Computed values

[PBE+U] AgWO₃ (silver tungsten oxide) in Pm-3m, No. 221: volume = 12.2 Å³ per atom
[DFT-r2SCAN] Si₄C in Cm, No. 8, under biaxial strain of +0.5% in the (0001) plane: unit-cell parameter a = 6.148 Å, lattice parameter b = 3.546 Å, unit cell dimension c = 14.87 Å, ρ = 2.573 g/cc, average nearest-neighbor distance = 2.096 Å, shortest C–X distance (X in the first shell) = 1.883 Å
[DFT-PBEsol] zinc-blende hafnium nitride, under biaxial strain of -1.2% in the (001) plane: ρ = 11.22 g/cc, average nearest-neighbor distance = 2.099 Å, shortest Hf–X distance (X in the first shell) = 2.099 Å, longest Hf–X distance (X = first-shell neighbor) = 2.099 Å, lattice strain perpendicular to the (001) planes = 1.226 % [expt.: unstrained HfN (cubic, Fm-3m): density 13.94 g/cm³ (theoretical (X-ray) density)]
[DFT-r2SCAN] clinoenstatite (magnesium metasilicate), under biaxial strain of +1.6% in the (010) plane: electron effective mass = 0.43 m0
[DFT-PBEsol] MnNiAgGe in F-43m: E_form = 0.12 eV per atom
[DFT (LDA)] VNbC₂ (vanadium niobium carbide) in P-6m2, No. 187, at 15 GPa: net magnetic moment μ = 0.00 μB per atom
[DFT-PBEsol] PbZnSeTe in P3m1: volume = 31.5 Å³ per atom
[DFT (LDA)] ordered InSe₀.₈₇₅S₀.₁₂₅ in Pm, No. 6: E_form = -0.51 eV per atom